First-principles data

Tl2O, free-standing 2D crystal, bilayer, one layer rotated by 180°, Tl over deeper-lying Tl by DFT (PBEsol) → ionization energy 4.86 eV
Bi2Te3, free-standing 2D crystal, parallel bilayer, Te-on-Bi stacking by rev-vdW-DF2 → ionization energy 5.23 eV